Simulation summary

| compound | space group | method | remark | result |
|---|---|---|---|---|
| Sr2CrCl6 | P21/c | HSE06 | - | calculated least direct gap 3.34 eV |
| Na7NbP4 | Pmn21 | r²SCAN | - | calculated least direct gap 1.65 eV |
| Co5AlO8 | R-3m | HSE06 | - | calculated least direct gap 3.43 eV |
| BaNd2PtO5 | P4/mbm | GW (G₀W₀@r²SCAN) | 4f levels left out | calculated least direct gap 4.21 eV; quasiparticle weight at valence top 0.77; quasiparticle weight at conduction bottom 0.83; calculated band gap with spin-orbit coupling 3.92 eV; calculated least direct gap with spin-orbit coupling 4.04 eV |